Compound	Symmetry	System	Theory	Remark	Result
Si (silicon)	-	Mn interstitial neighboring substitutional B (Mn_i–B_Si), charge +1, spin 5/2, about C3v symmetry, nucleus: Si with 4 Si at 2.35 to 2.36 Å, 4.84 Å from the atom with the most spin, mean of 3 alike	r2SCAN on HSE06 geometries	-	net spin on the atom (in its Voronoi cell) 0.027 electrons
4H-silicon carbide	No. 186	C vacancy neighboring a Ti-on-Si substitution (VC–TiSi), 4H polytype, charge +1, spin 1/2, on the hexagonal site of C and the quasi-cubic site of Si, about Cs symmetry, nucleus: Si with 3 C at 1.85 to 1.88 Å, 3.0 Å from the atom with the most spin, mean of 2 alike	DFT-HSE06	-	net spin on the atom (in its Voronoi cell) 0.060 electrons; net s spin on the atom (in its PAW sphere) 0.003 electrons; net p spin on the atom (in its PAW sphere) 0.016 electrons; net d spin on the atom (in its PAW sphere) 0.003 electrons
HfO2	Pca21	vacancy of Hf, charge -1, spin 1/2, about C1 symmetry, nucleus: Hf with 7 O at 2.05 to 2.31 Å, 4.16 Å from the atom with the most spin	DFT-HSE06	the state is in doubt; the electron may be partly the host's own	net spin on the atom (in its Voronoi cell) 0.000 electrons
theta-alumina	-	F-on-O substitution (FO), charge 0, spin 1/2, on the O site with 3 Al at a mean 1.79 Å, about Cs symmetry, nucleus: F with 3 Al at 1.81 to 1.98 Å, part of the defect, 1.97 Å from the atom with the most spin	r2SCAN on HSE06 geometries	this charge is never the stable one	net spin on the atom (in its Voronoi cell) 0.107 electrons
β-silicon nitride	-	silicon–nitrogen divacancy (VSi–VN), charge +1, spin 1, on the N site with 3 Si at a mean 1.73 Å, about C1 symmetry, nucleus: Si with 4 N at 1.69 to 1.74 Å, 1.69 Å from the atom with the most spin	DFT-HSE06	-	net spin on the atom (in its Voronoi cell) 0.012 electrons; net s spin on the atom (in its PAW sphere) -0.003 electrons; net p spin on the atom (in its PAW sphere) -0.003 electrons; net d spin on the atom (in its PAW sphere) 0.011 electrons
monoclinic zirconia	No. 14	Ti-on-Zr substitution (TiZr), charge -2, spin 1, about C1 symmetry, nucleus: Ti with 7 O at 2.15 to 2.35 Å, part of the defect and with the most spin	r2SCAN on HSE06 geometries	-	net spin on the atom (in its Voronoi cell) 1.457 electrons
wurtzite GaN	P63mc	interstitial Fe, charge +1, spin 3/2, about C3v symmetry, nucleus: Ga with 4 N at 1.92 to 2.01 Å and 1 Fe at 2.53 Å, 2.53 Å from the atom with the most spin, mean of 3 alike	r2SCAN on HSE06 geometries	-	net spin on the atom (in its Voronoi cell) -0.001 electrons
quartz (silica)	No. 154	Ga-on-Si substitution (GaSi), charge +1, spin 1, about C1 symmetry, nucleus: Si with 4 O at 1.58 to 1.69 Å, 1.69 Å from the atom with the most spin, the higher in isotropic coupling's size of 2 such	DD-PBE0 on HSE06 geometries	HSE06, which gave the structure, may spread the hole too far	net spin on the atom (in its Voronoi cell) -0.013 electrons
AlN (aluminum nitride)	-	N self-interstitial neighboring a H interstitial (N_i–H_i), charge -1, spin 1/2, about Cs symmetry, nucleus: Al with 4 N at 1.76 to 1.92 Å, 1.76 Å from the atom with the most spin	DD-PBE0 on HSE06 geometries	this charge is never the stable one	net spin on the atom (in its Voronoi cell) 0.000 electrons
wurtzite ZnO	P63mc	C on O's site, charge +1, spin 3/2, about C3v symmetry, nucleus: Zn with 4 O at 1.96 to 1.99 Å, 3.81 Å from the atom with the most spin, mean of 6 alike	r2SCAN on HSE06 geometries	this charge is never the stable one	net spin on the atom (in its Voronoi cell) -0.001 electrons
HfZrO4 (HZO)	No. 7	La-on-Hf substitution (LaHf), polar orthorhombic phase, Hf and Zr in alternate (001) planes, charge 0, spin 1/2, about C1 symmetry, nucleus: Hf with 7 O at 2.09 to 2.20 Å, 2.13 Å from the atom with the most spin	PBEsol on HSE06 geometries	a lower, rearranged state exists; the defect's images may have set the spin's place	net spin on the atom (in its Voronoi cell) -0.006 electrons
bixbyite indium oxide	-	Cu-on-In substitution (CuIn), charge +1, spin 3/2, on the In site with 6 O at a mean 2.18 Å, about C1 symmetry, nucleus: Cu with 6 O at 1.99 to 2.08 Å, part of the defect and with the most spin	DD-PBE0 on HSE06 geometries	the ground state is unsure	net spin on the atom (in its Voronoi cell) 1.017 electrons
zinc-blende SiGe	F-43m	vacancy of Si next to interstitial H, an ordered alloy, charge -2, spin 1/2, about Cs symmetry, nucleus: Si with 4 Ge at 2.41 to 2.47 Å, 2.47 Å from the atom with the most spin, mean of 2 alike	DD-PBE0 on HSE06 geometries	-	net spin on the atom (in its Voronoi cell) 0.065 electrons
InGaZnO4 (IGZO)	No. 10	O self-interstitial neighboring a Sn-on-Ga substitution (O_i–Sn_Ga), Ga and Zn ordered in rows, charge 0, spin 1/2, about C1 symmetry, nucleus: Zn with 5 O at 1.94 to 2.14 Å, 2.14 Å from the atom with the most spin, mean of 2 alike	DD-PBE0 on HSE06 geometries	this charge is never the stable one	net spin on the atom (in its Voronoi cell) -0.005 electrons
HfSiO4	I41/amd	N on O's site next to a vacancy of O, charge 0, spin 1/2, about Cs symmetry, nucleus: Hf with 1 N at 2.11 Å and 7 O at 2.12 to 2.33 Å, 3.54 Å from the atom with the most spin	r2SCAN on HSE06 geometries	this charge is never the stable one	net spin on the atom (in its Voronoi cell) 0.023 electrons
C (carbon)	No. 227	C self-interstitial neighboring the C self-interstitial (C_i–C_i), charge +1, spin 1/2, about C2h symmetry, nucleus: C with 3 C at 1.33 to 1.35 Å, part of the defect and with the most spin, mean of 2 alike	r2SCAN on HSE06 geometries	-	net spin on the atom (in its Voronoi cell) 0.303 electrons